## ReFeB2 in Amm2, No. 38, in the unit cell of MnFeB2
PBEsol+DMFT results
largest lasting moment of a d shell in the paramagnet: 0.666 μB
largest instantaneous moment of a d shell: 1.789 μB
mass enhancement of the quasiparticles: 1.699

## hexagonal MoP
PBEsol+DMFT results
largest lasting moment of a d shell in the paramagnet: 0.044 μB
largest instantaneous moment of a d shell: 1.716 μB
mass enhancement of the quasiparticles: 1.092

## RuIr3 in I4/mmm
PBEsol+DMFT results
largest lasting moment of a d shell in the paramagnet: 0.108 μB
largest instantaneous moment of a d shell: 1.564 μB
mass enhancement of the quasiparticles: 1.059

## half-Heusler LuNiSb in F-43m, No. 216
PBEsol+DMFT results
largest lasting moment of a d shell in the paramagnet: 0.025 μB
largest instantaneous moment of a d shell: 0.947 μB

## FePtF6 in R-3, No. 148
PBEsol+DMFT results
largest lasting moment of a d shell in the paramagnet: 3.831 μB
largest instantaneous moment of a d shell: 3.858 μB

## MnPt in P4/mmm
PBEsol+DMFT results
largest lasting moment of a d shell in the paramagnet: 3.938 μB
largest instantaneous moment of a d shell: 4.042 μB

## TiNBr in R-3m, -1% uniaxial strain along [11-20]
PBEsol+DMFT results
largest lasting moment of a d shell in the paramagnet: 0.022 μB
largest instantaneous moment of a d shell: 1.316 μB

## CsCl-type CoSi, biaxially strained by -0.75% in the (001) plane
PBEsol+DMFT results
largest lasting moment of a d shell in the paramagnet: 0.249 μB
largest instantaneous moment of a d shell: 1.312 μB
mass enhancement of the quasiparticles: 1.432

## L21 Co2FeAl, under biaxial strain of -3% in the (001) plane, other dimensions fixed
PBEsol+DMFT results
largest lasting moment of a d shell in the paramagnet: 2.467 μB
largest instantaneous moment of a d shell: 2.703 μB

## eta-Mn3N2
PBEsol+DMFT results
largest lasting moment of a d shell in the paramagnet: 4.196 μB
largest instantaneous moment of a d shell: 4.301 μB

## BaRh3Sn2 in P6/mmm, No. 191
PBEsol+DMFT results
largest lasting moment of a d shell in the paramagnet: 0.040 μB
largest instantaneous moment of a d shell: 1.099 μB
mass enhancement of the quasiparticles: 1.103

## CoGa2Se4 in I-42m, +1.5% biaxial strain in the (001) plane, other dimensions held
PBEsol+DMFT results
largest lasting moment of a d shell in the paramagnet: 2.839 μB
largest instantaneous moment of a d shell: 2.877 μB

## ZrNi2Si2 in I4/mmm, No. 139
PBEsol+DMFT results
largest lasting moment of a d shell in the paramagnet: 0.059 μB
largest instantaneous moment of a d shell: 0.966 μB
mass enhancement of the quasiparticles: 1.143

## TiRuAl2 in F-43m, No. 216
PBEsol+DMFT results
largest lasting moment of a d shell in the paramagnet: 0.042 μB
largest instantaneous moment of a d shell: 1.615 μB

## NbS in Pm-3m, No. 221
PBEsol+DMFT results
largest lasting moment of a d shell in the paramagnet: 0.137 μB
largest instantaneous moment of a d shell: 1.739 μB
mass enhancement of the quasiparticles: 1.174

## InFeB2O6 in R-3, No. 148, +1% axial strain in the [11-20] direction
PBEsol+DMFT results
remark: not the ground state
largest lasting moment of a d shell in the paramagnet: 4.739 μB
largest instantaneous moment of a d shell: 4.762 μB

## Mn2AlB2 MAB phase, +2% [100] uniaxial strain, lateral dimensions fixed
PBEsol+DMFT results
largest lasting moment of a d shell in the paramagnet: 0.532 μB
largest instantaneous moment of a d shell: 1.894 μB
mass enhancement of the quasiparticles: 1.685

## TiIrCoIn in F-43m, No. 216, in the unit cell of ScIrCoIn
PBEsol+DMFT results
largest lasting moment of a d shell in the paramagnet: 0.927 μB
largest instantaneous moment of a d shell: 1.601 μB
mass enhancement of the quasiparticles: 2.819

## PdSe2F in C222_1, No. 20, +3% axial strain in the [100] direction
PBEsol+DMFT results
largest lasting moment of a d shell in the paramagnet: 0.146 μB
largest instantaneous moment of a d shell: 1.005 μB
mass enhancement of the quasiparticles: 1.177

## NiCu in Pm-3m
PBEsol+DMFT results
largest lasting moment of a d shell in the paramagnet: 0.266 μB
largest instantaneous moment of a d shell: 0.991 μB
mass enhancement of the quasiparticles: 2.046

## AuNi3 in Pm-3m
PBEsol+DMFT results
largest lasting moment of a d shell in the paramagnet: 0.397 μB
largest instantaneous moment of a d shell: 1.028 μB
mass enhancement of the quasiparticles: 2.709

## Heusler FeCo2Ge in Fm-3m, +2.4% uniaxial strain along [110]
PBEsol+DMFT results
largest lasting moment of a d shell in the paramagnet: 2.571 μB
largest instantaneous moment of a d shell: 2.760 μB

## K2ZrRuO6 in Amm2, No. 38
PBEsol+DMFT results
largest lasting moment of a d shell in the paramagnet: 0.418 μB
largest instantaneous moment of a d shell: 1.716 μB
mass enhancement of the quasiparticles: 1.438

## Mg3MoAs4 in Pmn2_1, No. 31
PBEsol+DMFT results
largest lasting moment of a d shell in the paramagnet: 0.056 μB
largest instantaneous moment of a d shell: 1.778 μB

## CsPdBr3 in C2/m
PBEsol+DMFT results
largest lasting moment of a d shell in the paramagnet: 0.000 μB
largest instantaneous moment of a d shell: 0.799 μB

## LaPdSi in I4_1md, No. 109, +0.75% axial strain in the [110] direction
PBEsol+DMFT results
largest lasting moment of a d shell in the paramagnet: 0.014 μB
largest instantaneous moment of a d shell: 0.754 μB
mass enhancement of the quasiparticles: 1.007

## Mg2Co3Ga in R-3m, -2% biaxial strain in the (0001) plane
PBEsol+DMFT results
largest lasting moment of a d shell in the paramagnet: 0.676 μB
largest instantaneous moment of a d shell: 1.489 μB
mass enhancement of the quasiparticles: 2.374

## W2Mo in Cmmm
PBEsol+DMFT results
largest lasting moment of a d shell in the paramagnet: 0.079 μB
largest instantaneous moment of a d shell: 1.713 μB
mass enhancement of the quasiparticles: 1.035

## TiMoTe4 in P-6m2, No. 187
PBEsol+DMFT results
largest lasting moment of a d shell in the paramagnet: 0.100 μB
largest instantaneous moment of a d shell: 1.803 μB
mass enhancement of the quasiparticles: 1.114

## B2 NiMn, +4.5% axial strain in the [001] direction
PBEsol+DMFT results
largest lasting moment of a d shell in the paramagnet: 3.629 μB
largest instantaneous moment of a d shell: 3.763 μB

## Cu2MnSiSe4 in I-42m, No. 121, biaxially strained by +1.6% in the (001) plane
PBEsol+DMFT results
largest lasting moment of a d shell in the paramagnet: 4.833 μB
largest instantaneous moment of a d shell: 4.851 μB

## TiIrCdAl in F-43m, No. 216
PBEsol+DMFT results
largest lasting moment of a d shell in the paramagnet: 0.070 μB
largest instantaneous moment of a d shell: 1.627 μB